Bi3ScS3Te3 (Pm) by r2SCAN+D3(BJ) => average Sc-site bond length (6 nearest neighbors) 2.719 Å
Ag5ScF8 (C2/m) by GGA-PBEsol => average Sc-site bond length (6 nearest neighbors) 2.021 Å
K₂ScInO₄ (P2/m, no. 10) by r²SCAN => average Sc-site bond length (6 nearest neighbors) 2.163 Å